First-principles data

PBE run on MoWGeSi3 (P4mm) finished: density of states N(E) averaged over approximately E_F ± 0.2 eV = 0.118 states/eV per atom
PBEsol run on Ba2MnVO6 (P4/mmm) finished: density of states N(E) averaged over approximately E_F ± 0.2 eV = 0.207 states/eV per atom, DOS spin polarization near E_F = -19.93 %, G_VRH = 111.8 GPa, Hill-averaged Young's modulus = 274.5 GPa, elastic tensor component C11 = 290.2 GPa, elastic tensor component C12 = 107.5 GPa
PBE run on AuBi3 (P4/mmm), at 1 GPa finished: density of states N(E) averaged over approximately E_F ± 0.2 eV = 0.463 states/eV per atom, mean Fermi velocity ⟨v_F⟩ = 10.98 10⁵ m/s
PBEsol run on Ge2Si3C3Sn2 (R3m) finished: density of states N(E) averaged over approximately E_F ± 0.2 eV = 0.179 states/eV per atom
PBEsol run on intermetallic Ni2Cu3 (C2/m), ε_biax = -4.5% in the (001) plane (remark: doubtful: the average over energy may be far from the value at the Fermi level itself, and can even change the other way) finished: density of states N(E) averaged over approximately E_F ± 0.2 eV = 0.746 states/eV per atom
LDA run on ZrSi4C3Ge2 (R3m), at 3 GPa (remark: doubtful) finished: density of states N(E) averaged over approximately E_F ± 0.2 eV = 0.302 states/eV per atom
PW91 run on intermetallic RuRhCo2 (P4/mmm) finished: density of states N(E) averaged over approximately E_F ± 0.2 eV = 1.339 states/eV per atom, mean Fermi velocity ⟨v_F⟩ = 3.678 10⁵ m/s, DOS spin polarization near E_F = -5.03 %, highest spin magnetic moment among all atomic sites = 0.943 μB
PBE run on intermetallic Mn7Co (Pmmm) finished: density of states N(E) averaged over approximately E_F ± 0.2 eV = 1.212 states/eV per atom, DOS spin polarization near E_F = 7.96 %, highest spin magnetic moment among all atomic sites = 2.022 μB
r2SCAN run on MgLi2 (Fd-3m), +2% biaxial strain in the (001) plane, other dimensions held finished: density of states N(E) averaged over approximately E_F ± 0.2 eV = 0.480 states/eV per atom, strain energy = 2.505 meV/atom, average of the two in-plane principal stresses (tension taken as positive) = 0.968 GPa
r2SCAN run on Zr2NbWC4 (zirconium niobium tungsten carbide) (C2/m), +2.4% uniaxial deformation along [100] finished: density of states N(E) averaged over approximately E_F ± 0.2 eV = 0.302 states/eV per atom, strain energy = 9.237 meV/atom, tension-positive uniaxial stress = 10.68 GPa
SCAN run on intermetallic PdNi (P-6m2), ε_biax = +2.25% in the (10-10) plane (remark: doubtful: the cells may be in different spin or electronic states, so their differences needn't come from the stated change) finished: density of states N(E) averaged over approximately E_F ± 0.2 eV = 1.548 states/eV per atom, mean Fermi velocity ⟨v_F⟩ = 2.617 10⁵ m/s, DOS spin polarization near E_F = -81.38 %, highest spin magnetic moment among all atomic sites = 0.939 μB
r2SCAN run on NbAsF (Cmmm) finished: density of states N(E) averaged over approximately E_F ± 0.2 eV = 0.539 states/eV per atom
SCAN run on RuNbN2 (P4/mmm), at 12 GPa finished: density of states N(E) averaged over approximately E_F ± 0.2 eV = 0.274 states/eV per atom, mean Fermi velocity ⟨v_F⟩ = 6.425 10⁵ m/s
RPBE run on HfNi2Si2 (hafnium nickel silicide) (I4/mmm), ε_biax = +1% in the (100) plane finished: density of states N(E) averaged over approximately E_F ± 0.2 eV = 0.538 states/eV per atom
r2SCAN run on PtTe (platinum telluride) (P63/mmc), at 1 GPa finished: density of states N(E) averaged over approximately E_F ± 0.2 eV = 0.506 states/eV per atom, mean Fermi velocity ⟨v_F⟩ = 6.996 10⁵ m/s
r2SCAN+D4 run on SiC (Pmma), at 4 GPa finished: density of states N(E) averaged over approximately E_F ± 0.2 eV = 0.176 states/eV per atom, mean Fermi velocity ⟨v_F⟩ = 8.991 10⁵ m/s
LDA run on ZnNS3 (C2/m) (remark: doubtful) finished: density of states N(E) averaged over approximately E_F ± 0.2 eV = 0.161 states/eV per atom
r2SCAN+SOC run on In3PSb2 (P3m1) (remark: doubtful) finished: density of states N(E) averaged over approximately E_F ± 0.2 eV = 0.029 states/eV per atom
PBE run on VTe2 (vanadium telluride), atomically thin sheet (remark: doubtful) finished: density of states N(E) averaged over approximately E_F ± 0.2 eV = 0.605 states/eV per atom, DOS spin polarization near E_F = 8.83 %
PBEsol run on Co2NiSi6 (cobalt nickel silicide) (P-3m1) finished: density of states N(E) averaged over approximately E_F ± 0.2 eV = 0.232 states/eV per atom
PBEsol run on Cd3Zn3C2Se2 (Cmm2) (remark: doubtful) finished: density of states N(E) averaged over approximately E_F ± 0.2 eV = 0.045 states/eV per atom
PBEsol run on intermetallic TiCoPtAl (P4mm) finished: density of states N(E) averaged over approximately E_F ± 0.2 eV = 0.871 states/eV per atom, mean Fermi velocity ⟨v_F⟩ = 2.797 10⁵ m/s, intraband plasma frequency ω_p (isotropic average) = 4.047 eV, Drude plasma frequency for light polarized in the basal plane = 4.636 eV, (ρλ)_avg over directions = 10.35 10⁻¹⁶ Ω m², basal-plane resistivity scaling figure of merit (ρ_0λ) = 7.726 10⁻¹⁶ Ω m²
PBE+U run on intermetallic SmLaRh2Cu2 (Imm2) finished: density of states N(E) averaged over approximately E_F ± 0.2 eV = 0.596 states/eV per atom, DOS spin polarization near E_F = 2.44 %, highest spin magnetic moment among all atomic sites = 5.814 μB
PBE+rVV10L run on alpha-Ga, ε_biax = +1.2% in the (100) plane finished: density of states N(E) averaged over approximately E_F ± 0.2 eV = 0.216 states/eV per atom, strain energy = 1.259 meV/atom, average of the two in-plane principal stresses (tension taken as positive) = 0.805 GPa